compound, symmetry, system, functional, calculated bandgap [eV], experiment
LiNbO3-type zinc metastannate, R3c, -, SCAN+rVV10, 1.91, band gap = 3.4 eV
anti-CdI2-type tantalum hemicarbide, -, "[1-100], [0001] shear strain component = +1.12%", DFT (PBEsol), 0.00, "unstrained Ta2C (P-3m1): band gap = 0 eV (a metal, no gap)"